Calculated properties

1. Sc2FeZn4Ge2 (space group No. 139): GGA-PBEsol total magnetic moment per atom 0.20 μB/atom